Computed values

compound, system, functional, remark, result
a-SiO2 surface at a coverage of 4.1 OH/nm², "band of the O-H stretch of hydrogen-bonded OH bonded to Si (the lower in wavenumber of 2 such; one mode per cell) at the reacting site before the step O-H* + SiMe3(NMe2) → O-SiMe2(NMe2)* + CH4, simulation cell of 1.5 nm²", rev-vdW-DF2, "not checked against measurements; one small patch, and a learned potential made the glass", "infrared intensity (per cell, field normal to the surface) 0.0 km/mol"
β-Si3N4(0001) with 6.0 NH2 and 6.0 NH per nm², "band of the symmetric C-H stretch of CH3 bonded to N (4 modes per cell) at the reacting site after the step N-H* + Hf(NMe2)4 → N-Hf(NMe2)3* + HNMe2, 1.5 nm² cell", PBEsol, "not checked against measurements; the product may have lower forms; rough, from few k-points", "infrared intensity (per cell, summed over both in-plane directions) 580 km/mol"
hydroxylated α-Al2O3(0001) surface with 15.3 bridging OH groups per nm², "band of the Mo-F stretch of F bonded to Mo (one mode per cell) at the reacting site after the step O-MoF5* + H2O → O-MoF4(OH)* + HF (earlier: MoF6 binds at O-H and loses F as HF), simulation cell of 1.4 nm²", r2SCAN+rVV10, not checked against measurements; the product may have lower forms, "infrared intensity (per cell, field normal to the surface) 16 km/mol"
H/Si(001)-(2×1) (fully covered apart from the reacting sites), "band of the antisymmetric deformation of CH3 bonded to Ge (2 modes per cell) at the reacting site after the step SiH3CH3(g) → SiH3* + CH3* (at neighbouring atoms of two dimers in one row (bare Ge and bare Ge)), simulation cell of 2.4 nm²", rev-vdW-DF2, not checked against measurements; the product may have lower forms, "infrared intensity (per cell, field normal to the surface) 1.9 km/mol"
"hydroxylated monoclinic HfO2(-111), with 2.3 terminal OH and 2.3 bridging OH per nm²", "band of the rock of CH3 bonded to C (mixed with the twist of CH2 bonded to C and S; C-C stretch of CH3 bonded to C; the higher in wavenumber of 2 such; 2 modes per cell) at the reacting site after the step OH* + EtSH → SEt* + H2O, 1.3 nm² cell", r2SCAN+rVV10, not checked against measurements; the product may have lower forms, "infrared intensity (per cell, field normal to the surface) 1.0 km/mol"
bare AlN(10-10), "band of the Mo-O stretch of O bonded to Al and Mo (mixed with the Al-O stretch of O bonded to Al and Mo; one mode per cell) at the reacting site after the step MoO2Cl2 → MoO2Cl* + Cl*, simulation cell of 0.9 nm²", PBEsol, not checked against measurements; the product may have lower forms, "infrared intensity (per cell, field normal to the surface) 0.3 km/mol"
GaN(0001) with NH2 and NH3 coadsorbed in a 3:1 ratio and occupying all top-layer Ga sites, "band of the scissor of NH2 bonded to Ga (the 4th highest in wavenumber of 4 such; 3 modes per cell), simulation cell of 1.0 nm²", PBEsol, not checked against measurements; the slab has an unscreened polarization field, "infrared intensity (per cell, field normal to the surface) 18 km/mol"
bare Ru(0001) surface, "band of the symmetric Ru-O stretch of O bonded to C and three Ru (mixed with the skeletal bend at Ru bonded to O and 9 Ru; motion of the slab's own bonds; one mode per cell) at the reacting site before the step OMe* + H* → MeOH (earlier: MeOH dissociates at a bond to H), simulation cell of 1.0 nm²", PBEsol, not checked against measurements, "infrared intensity (per cell, field normal to the surface) 0.3 km/mol"